Computed values

compound, symmetry, theory, result
La₂Pt₄AgAl₃, P4̄m2, DFT-r2SCAN, mean Bader effective charge Q_B of La 1.65 e; mean Bader effective charge Q_B of Pt -2.06 e; mean Bader effective charge Q_B of Ag -0.26 e; mean Bader effective charge Q_B of Al 1.73 e
AgZn₂WO₆, P2₁/c, DFT-r2SCAN, mean Bader effective charge Q_B of Ag 1.05 e; mean Bader effective charge Q_B of Zn 1.38 e; mean Bader effective charge Q_B of W 3.14 e; mean Bader effective charge Q_B of O -1.16 e
Na₂U₂SiO₈F₂, I4₁/amd, DFT-r2SCAN, mean Bader effective charge Q_B of Na 0.92 e; mean Bader effective charge Q_B of U 3.12 e; mean Bader effective charge Q_B of Si 3.32 e; mean Bader effective charge Q_B of O -1.23 e; mean Bader effective charge Q_B of F -0.77 e
InTi₄Te₈, R3m, r2SCAN+rVV10, mean Bader effective charge Q_B of In 0.78 e; mean Bader effective charge Q_B of Ti 1.46 e; mean Bader effective charge Q_B of Te -0.83 e
Sr₂FeF₆, P2₁/c, r2SCAN+U, mean Bader effective charge Q_B of Sr 1.73 e; mean Bader effective charge Q_B of Fe 1.55 e; mean Bader effective charge Q_B of F -0.83 e
CaAg₂Sb₂, Cmcm, DFT-r2SCAN, mean Bader effective charge Q_B of Ca 1.41 e; mean Bader effective charge Q_B of Ag -0.11 e; mean Bader effective charge Q_B of Sb -0.60 e
Ag₂PdF₄, P2₁/c, DFT-r2SCAN, mean Bader effective charge Q_B of Ag 0.79 e; mean Bader effective charge Q_B of Pd 1.08 e; mean Bader effective charge Q_B of F -0.66 e
LaTi2Pt2, I4/mmm, DFT-r2SCAN, mean Bader effective charge Q_B of La 1.47 e; mean Bader effective charge Q_B of Ti 1.37 e; mean Bader effective charge Q_B of Pt -2.11 e
olivine-type NaTmGeO₄, -, DFT-r2SCAN, mean Bader effective charge Q_B of Na 0.88 e; mean Bader effective charge Q_B of Tm 2.26 e; mean Bader effective charge Q_B of Ge 2.41 e; mean Bader effective charge Q_B of O -1.39 e
Pd15Ga4Bi, P4/mmm, DFT-r2SCAN, mean Bader effective charge Q_B of Pd -0.23 e; mean Bader effective charge Q_B of Ga 0.69 e; mean Bader effective charge Q_B of Bi 0.73 e
HfNi6Ga, P4/mmm, DFT-r2SCAN, mean Bader effective charge Q_B of Hf 1.60 e; mean Bader effective charge Q_B of Ni -0.34 e; mean Bader effective charge Q_B of Ga 0.44 e
VWMn2, P4/mmm, DFT-r2SCAN, mean Bader effective charge Q_B of V 0.66 e; mean Bader effective charge Q_B of W -0.14 e; mean Bader effective charge Q_B of Mn -0.26 e